Computed values

We ran DFT (r2SCAN) on Ir2Rh3Al5 [P4/mmm, No. 123] and found that its V/N is 13.3 Å^3/atom.
When Hg3Zn5S5Se3 [P3m1, No. 156] (-1.2% biaxial strain in the (0001) plane) is calculated with PET-OMAD-S (machine-learned potential) (remark: without LO-TO splitting), the ω_max(Γ) is 325 cm^-1.